## HfZrO4 [No. 7], v_O–Y_Zr center, on the O sublattice with 1 Hf and 2 Zr neighbours, average bond length 2.11 Å, total magnetization 1 μB for q = -2 and 0 μB for q = -3
r2SCAN results
remark: one charge is never the lowest (negative U); the pair isn't bound at some charges; such barriers missed their lab check, and real ones can be far lower
electron capture barrier Eb (classical, CCD, initial charge state q = -2): 0.18 eV
Eb (Marcus), electron capture, q = -2: 0.17 eV

## anatase TiO2 [I41/amd], Co on Ti's site, net spin 4 μB at charge -1 and 3 μB at charge -2
HISS results
remark: the host also self-traps holes; such barriers missed their lab check, and real ones can be far lower
classical activation energy for hole capture at charge -2, from the CC diagram: 0.77 eV
nonradiative hole capture barrier in the Marcus approximation, charge state -2 before capture: 0.69 eV

## monoclinic Ga2O3, Mo_Ga, at the Ga site with 6 O neighbors (average distance 2.00 Å), spin moment 0 μB in the +3 charge state and 1 μB in the +2 charge state, with the +3 charge state in a metastable structure
HSE06 results
remark: from an extrapolated curve; such barriers missed their lab check, and real ones can be far lower
electron capture barrier Eb (classical, CCD, initial charge state q = +3): 0.89 eV

## wurtzite GaN [No. 186], Ta_i, total magnetic moment 0 μB for q = +5 and 1 μB for q = +4
HSE06 results
remark: the same atoms are lower as another defect; an unsure charge correction; from an extrapolated curve; such barriers missed their lab check, and real ones can be far lower
electron capture barrier Eb (classical, CCD, initial charge state q = +5): 1.05 eV